First-principles data

Compound & Symmetry & System & experimental value & Functional & Remark & Result \\
\hline
Zr4SnGe & Imma & - & - & r²SCAN+D3(BJ)-ATM+SOC & - & ΔE$_{f}$ -0.63 eV atom⁻¹ \\
Sc3FeO & Pm-3m & -1% biaxial strain in the (111) plane & - & PBEsol+DMFT & - & largest persistent d-electron local moment in the paramagnet 1.785 μB; largest instantaneous d-electron local moment 2.364 μB; mass enhancement m*/m 3.263 \\
FeRh$_{2}$In & #123 & -3% uniaxial strain parallel to [100] & - & HSE06 & - & lowest ω$_{opt}$(Γ) (< 0 if imaginary) 134.0 cm^-1 \\
Zn$_{2}$In$_{2}$O$_{5}$ & #160 & - & Zn2In2O5 (phase not stated): refractive index = 2.4 (film, approximate value) & PBEsol & doubtful & one-third of the trace of the high-frequency dielectric tensor 5.239; long-wavelength index of refraction (isotropic average) 2.289 \\
Ta$_{3}$VC$_{2}$Si$_{2}$ & #6 & - & - & SevenNet-l3i5 (machine-learned potential) & - & lowest ω$_{opt}$(Γ) (< 0 if imaginary) 100.1 cm^-1 \\
RbKAuAs & #40 & - & - & PBEsol & - & K$_{0}$ 21 GPa \\
LiScRhP & F-43m & - & - & RPA@r²SCAN & - & ΔE$_{f}$ -0.85 eV atom⁻¹ \\
Ag$_{2}$AlF$_{5}$ & #71 & - & - & r²SCAN+D3(BJ)-ATM & - & lowest ω$_{opt}$(Γ) (< 0 if imaginary) 79.90 cm^-1; one-third of the trace of the high-frequency dielectric tensor 2.650; long-wavelength index of refraction (isotropic average) 1.628 \\
MgZr3Cu2NiAl2 & Amm2 & - & - & HSE06 & - & computed E$_{g}$ 0.00 eV \\
B$_{3}$P$_{2}$Bi & #156 & - & - & r2SCAN & - & K$_{0}$ 128 GPa \\
GeNb$_{3}$C$_{3}$Sn & #25 & biaxial ε$_{∥}$ = +1%, (001) plane & - & HSE06 & - & computed E$_{g}$ 0.00 eV \\
cobalt digermanide & #64 & sheared by +5.4% between the [001] and [100] axes & unstrained CoGe2 (phase not stated): band gap = 0 eV (metallic, no gap) & HSE06 & - & computed E$_{g}$ 0.00 eV \\
MgScPt & #63 & biaxial ε$_{∥}$ = -4.5%, (001) plane & - & PET-OMat-S (machine-learned potential) & without LO-TO splitting & highest optical phonon frequency at Γ 337 cm^-1 \\
Mo$_{6}$Ge$_{2}$P & #189 & cell parameters taken from V$_{6}$Ge$_{2}$P & - & PBEsol & - & basal-plane resistivity due to electron-phonon scattering at 300 K 118.2 μΩ cm; ρ$_{c}$ (phonon-limited, 300 K) 32.99 μΩ cm; electron-phonon coupling strength λ 0.792; electron mean free path λ (300 K) 2.314 nm \\
Hf2AuCu & P4/mmm & - & - & r2SCAN & - & ΔE$_{f}$ -0.26 eV atom⁻¹ \\
Mg$_{6}$SSe$_{5}$ & #12 & - & - & r2SCAN & doubtful & electron effective mass 0.31 m_0 \\